{"formula": "Ga1 Ho5 S4", "sg": "I4/m", "xc": "r2SCAN", "volume [Å³/atom]": 21.5}